pristine α-Al2O3(1-102), ordered monolayer of the phosphonic acid C6H7O3P (R-PO(OH)2 → RPO3H* + H*, R = phenyl, H* on a surface anion), coverage 4.11 molecules nm⁻², 2 per surface cell
functional: r2SCAN+rVV10 on rev-vdW-DF2 geometries
remark: this kind of calculation missed its lab check; such changes were mostly too negative; protons moved, so the layer isn't quite the equation's product
coating-induced vacuum level shift without band bending: -0.71 eV

pristine (-111) facet of monoclinic-phase ZrO2, ordered monolayer of the alcohol C4H10O (R-OH → RO* + H*, R = butyl, H* on a surface anion), coverage 4.51 molecules nm⁻², 2 per surface cell
functional: optB88-vdW on rev-vdW-DF2 geometries
remark: this kind of calculation missed its lab check; such changes were mostly too negative; protons moved, so the layer isn't quite the equation's product
coating-induced vacuum level shift without band bending: -1.47 eV

unmodified rhodium (111), ordered monolayer of the phosphonic acid C12H11O3P (R-PO(OH)2 → RPO3H* + ½ H2, R = biphenyl-4-yl), coverage 3.22 molecules nm⁻², 1 per surface cell
functional: r2SCAN+rVV10 on rev-vdW-DF2 geometries
remark: this kind of calculation missed its lab check; such changes were mostly too negative
WF shift vs. uncoated substrate: -1.28 eV

bare AlN(10-10), ordered monolayer of the amine C10H6F17N (R-NH2 → RNH2*, R = 1H,1H,2H,2H-perfluorodecyl), 2.16 molecules per nm², 1 per cell
functional: BEEF-vdW on rev-vdW-DF2 geometries
remark: this kind of calculation missed its lab check; such changes were mostly too negative; protons moved, so the layer isn't quite the equation's product
coating-induced vacuum level shift without band bending: -0.80 eV

bare Co(0001), ordered monolayer of the carboxylic acid C7H5F9O2 (R-COOH → RCOO* + ½ H2, R = 1H,1H,2H,2H-perfluorohexyl), 3.81 molecules per nm², 2 per cell
functional: BEEF-vdW on rev-vdW-DF2 geometries
remark: this kind of calculation missed its lab check; such changes were mostly too negative
WF shift vs. uncoated substrate: 0.77 eV

unmodified iridium (111), ordered monolayer of the amine C4H11N (R-NH2 → RNH2*, R = butyl), coverage 5.24 molecules nm⁻², 1 per surface cell
functional: optB88-vdW on rev-vdW-DF2 geometries
remark: this kind of calculation missed its lab check; such changes were mostly too negative; noisy by about 0.05 eV
WF shift vs. uncoated substrate: -3.63 eV

unmodified nickel (111), ordered monolayer of the amine C10H6F17N (R-NH2 → RNH2*, R = 1H,1H,2H,2H-perfluorodecyl), coverage 2.75 molecules nm⁻², 1 per surface cell
functional: rev-vdW-DF2
remark: this kind of calculation missed its lab check; such changes were mostly too negative
WF shift vs. uncoated substrate: -1.20 eV

bare Ta(110), ordered monolayer of the alkyne C14H26 (R-C≡CH → RCC* + ½ H2, R = dodecyl), 5.21 molecules per nm², 2 per cell
functional: r2SCAN+rVV10 on rev-vdW-DF2 geometries
remark: this kind of calculation missed its lab check; such changes were mostly too negative
WF shift vs. uncoated substrate: -1.05 eV

bare rutile SnO2(110), ordered monolayer of the thiol C10H5F17S (R-SH → RS* + H*, R = 1H,1H,2H,2H-perfluorodecyl, H* on a surface anion), coverage 1.86 molecules nm⁻², 2 per surface cell
functional: BEEF-vdW on rev-vdW-DF2 geometries
remark: this kind of calculation missed its lab check; sensitive to the slab's thickness; such changes were mostly too negative
coating-induced vacuum level shift without band bending: -0.46 eV

bare Al(111), ordered monolayer of the carboxylic acid C19H38O2 (R-COOH → RCOO* + ½ H2, R = octadecyl), 3.63 molecules per nm², 1 per cell
functional: rev-vdW-DF2
remark: this kind of calculation missed its lab check; such changes were mostly too negative; a thicker slab binds a little more weakly
WF shift vs. uncoated substrate: -1.68 eV

bare Au(111), ordered monolayer of the phosphonic acid C11H26NO3P (R-PO(OH)2 → RPO3H* + ½ H2, R = 11-aminoundecyl), 4.58 molecules per nm², 1 per cell
functional: optB88-vdW on rev-vdW-DF2 geometries
remark: this kind of calculation missed its lab check; such changes were mostly too negative; noisy by about 0.05 eV; without the herringbone reconstruction
WF shift vs. uncoated substrate: -1.09 eV

adsorbate-free GaN(10-10), ordered monolayer of the carboxylic acid C13H26O2 (R-COOH → RCOO* + H*, R = dodecyl, H* on a surface anion), coverage 4.06 molecules nm⁻², 2 per surface cell
functional: rev-vdW-DF2
remark: this kind of calculation missed its lab check; such changes were mostly too negative
coating-induced vacuum level shift without band bending: -0.93 eV

bare tetragonal SrTiO3(001), SrO-ended, ordered monolayer of the sulfonic acid C18H38O3S (R-SO3H → RSO3* + H*, R = octadecyl, H* on a surface anion), coverage 2.2 molecules nm⁻², 2 per surface cell
functional: rev-vdW-DF2
remark: this kind of calculation missed its lab check; such changes were mostly too negative
coating-induced vacuum level shift without band bending: 1.63 eV

unmodified ruthenium (10-10), ordered monolayer of the amine C12H27N (R-NH2 → RNH2*, R = dodecyl), coverage 4.36 molecules nm⁻², 1 per surface cell
functional: rev-vdW-DF2
remark: this kind of calculation missed its lab check; such changes were mostly too negative
WF shift vs. uncoated substrate: -2.87 eV

adsorbate-free RuAl(110), ordered monolayer of the phosphonic acid C6H7O3P (R-PO(OH)2 → RPO3H* + ½ H2, R = phenyl), coverage 3.19 molecules nm⁻², 2 per surface cell
functional: r2SCAN+rVV10 on rev-vdW-DF2 geometries
remark: this kind of calculation missed its lab check; r2SCAN+rVV10's magnetism here may be an artefact; such changes were mostly too negative; a ring has leant over, and binds through its carbons
WF shift vs. uncoated substrate: -0.28 eV

adsorbate-free ZrN(100), ordered monolayer of the thiol C18H38S (R-SH → RS* + ½ H2, R = octadecyl), coverage 4.77 molecules nm⁻², 1 per surface cell
functional: BEEF-vdW on rev-vdW-DF2 geometries
remark: this kind of calculation missed its lab check; such changes were mostly too negative
WF shift vs. uncoated substrate: 0.97 eV

bare rutile TiO2(110), ordered monolayer of the sulfonic acid C18H38O3S (R-SO3H → RSO3* + H*, R = octadecyl, H* on a surface anion), coverage 2.61 molecules nm⁻², 1 per surface cell
functional: rev-vdW-DF2
remark: this kind of calculation missed its lab check; sensitive to the slab's thickness; such changes were mostly too negative
coating-induced vacuum level shift without band bending: -1.06 eV